We ran r²SCAN+rVV10 on amorphous 38.3Al2O3-34MgO-24.1SiO2-3.5B2O3 (mol%) (remark: a learned potential made the glass; this method failed its lab check; its conductivities tend to be low) and found that its Allen–Feldman thermal conductivity κAF at room temperature is 1.26 W m⁻¹ K⁻¹ and its thermal diffusivity D at room temperature is 0.539 mm²/s.